{"compound": "ScFe6Ga6", "space_group": "Immm", "method": "r2SCAN with spin–orbit coupling", "μ₀M_spin [T]": 0.84}
{"compound": "HgH2SeBr2", "space_group": "Cmc21", "method": "r2SCAN+rVV10", "d_NN(H–Se) [Å]": 1.49, "d_NN(H–Br) [Å]": 2.50, "d_NN(Hg–Se) [Å]": 2.66}